Simulation summary

## strontium platinum nickel silicide (Sr₂Pt₄NiSi₃) (space group P4̄m2, no. 115), tin-on-silicon substitution (Sn(Si)) (5-fold site), 1 in 12
HSEsol results
density of electronic states g(E) within roughly 0.4 eV on either side of the Fermi level: 0.422 states/eV per atom

## sodium silver chloride (NaAg₄Cl₅) (space group I4/mmm, no. 139), (100)-oriented surface, 7.7 Å film
DFT (r2SCAN) results
IP: 5.80 eV